Computed values

According to DFT-PBE, ordered In0.2Ga0.4Al0.4Sb (space group No. 8) has a formation energy referenced to the Imm2 phases of In3Al2Sb5 and Ga3Al2Sb5 of 4.253 meV atom⁻¹.